Simulation summary

Task: estimate the DFT (PBEsol) result for the (001) surface of YCuSb2 [P4/nmm].
Answer: surface energy 0.87 J/m²

Task: estimate the r2SCAN meta-GGA result for the (123) surface of Ag2 Ga9 Mg3 [Immm].
Answer: work function 4.20 eV

Q: What does r2SCAN meta-GGA give for Ce1 O6 Ta2 [P4/mmm]?
A: The volume is 13.8 Å³ per atom.

Q: What does Meep, on PBEsol give for MnP-type VAs [Pnma] (gap: HSE06, wavelength: 365, period: 100, width: 30, height: 150)?
A: The wire-grid extinction ratio at 365 nm is 35.6 dB and the wire-grid transmittance at 365 nm is 63 %.

Q: What does r2SCAN meta-GGA give for Li1 O6 Ta1 Te1 [P3̄1c] (temperature: 300)?
A: The lattice thermal conductivity along c at 300 K by the Boltzmann equation in r2SCAN is 17.37 W/(m K).

Q: What does r2SCAN meta-GGA give for Ag2 Al1 Ga1 S2 Se2 [C2]?
A: The lattice thermal conductivity in its best direction at 300 K by the Boltzmann equation in r2SCAN is 0.73 W/(m K).

Q: What does r2SCAN meta-GGA give for Ni2 Sb2 Sr1 [I4/mmm]?
A: The mean screening shift of Ni 2p3/2 is -0.05 eV.

Q: What does r2SCAN meta-GGA give for As1 Lu1 O1 Zn1 [P4/nmm]?
A: The bulk modulus is 87 GPa.

Task: estimate the HSE06, with r2SCAN's spin-orbit correction result for Ba1 Cu2 O2 [I4₁/amd].
Answer: theoretical band gap in the photodiode 2.57 eV

Task: estimate the r2SCAN meta-GGA result for Rh3 Y7 [P6₃mc].
Answer: bulk modulus 62 GPa

Q: What does r2SCAN meta-GGA give for GaAl7N8 [Cm]?
A: The lattice thermal conductivity in its best direction at 300 K by the Boltzmann equation in r2SCAN is 147.10 W/(m K).

Task: estimate the r2SCAN+rVV10 result for Li2ErCuBr6 [C2] (remark: without LO-TO splitting).
Answer: highest zone-center phonon frequency 274 cm⁻¹